r2SCAN+D3(BJ)-ATM run on BaCu3O4 (Cmmm), As substituting for Cu (site 2 of 2), 1 in 12 (remark: doubtful: the moment doesn't fit the electron count, so bands are partly filled on this k-mesh) finished: net μ_spin per cell = 3.719 μB, largest local spin magnetic moment μ_spin = 0.586 μB
MACE-MPA-0 (machine-learned potential) run on MnFePd₂Ni₄ (Pm) finished: bulk modulus = 177 GPa
WC run on ZrVCu₂Ga₄ (P4mm) finished: DOS within ~0.4 eV of EF = 0.567 states/eV per atom
DFT (LDA) run on Au₃In₂Bi (Cmcm) finished: DOS within ~0.4 eV of EF = 0.374 states/eV per atom